According to DFT-PBEsol, Li2UBr6 in C2/m has a volume of 29 Å³ per atom.

According to optB88-vdW, the LaAu2Ag2 (1 0 1) surface in I4/mmm (11.5 Å film) has a density of states within about 0.2 eV of the Fermi level of 0.464 states/eV per atom.

According to hybrid DFT (HSE06), a potassium-for-cesium substitution in CsPbAs in Cm (1 in 12) (remark: doubtful: it includes the strain energy of another functional's geometry) has a substitution energy of 0.1 eV.

According to DFT-PBEsol, CrRu2 in C2/m has a volume of 13 Å³ per atom.

At the DFT (r2SCAN) level, a neutral Al-on-Ge antisite in ScAlGe in P4/nmm (24-atom cell, from the pure elements) shows a formation energy of 0.5 eV.

According to DFT (r2SCAN), a (001) surface slab of Mg3PtPd (about 9 Å thick ({110} on the underlying tetragonal axes), with Ag for the outermost Mg) has a work function of 4.6 eV.

According to DFT-PBEsol, a manganese-for-nickel substitution (next to 1 Cr and 11 Ni) in CrNi8 in I4/mmm (1 in 24) (remark: doubtful) has a substitution energy of -0.2 eV.

At the hybrid DFT (HSE06) level, SrPdZnSn2 in P4/nmm shows a density of states within about 0.2 eV of the Fermi level of 0.339 states/eV per atom.

At the hybrid DFT (HSE06) level, a mercury-for-gallium substitution (13-fold site) in VCo2Ga3 in P4/mmm (1 in 12) shows a substitution energy of 1.6 eV.

According to hybrid DFT (HSE06), a neutral germanium-site vacancy (next to 5 Ge, 1 Nb and 4 Ti) in Ti3NbGe8 in C222 (24-atom cell, from the pure elements) (remark: doubtful: it includes the strain energy of another functional's geometry) has a formation energy of 1.7 eV.

According to vdW-DF3-opt2, a niobium-for-copper substitution in stannite Cu2ZnGeSe4 in I-42m (1 in 8) (remark: doubtful: it includes the strain energy of another functional's geometry) has a substitution energy of 1.0 eV.

According to DFT (r2SCAN), a neutral germanium-site vacancy (site 7 of 9) in Ge9Si2C in P3m1 (48-atom cell) has a density of states within about 0.4 eV of the Fermi level of 0.110 states/eV per atom.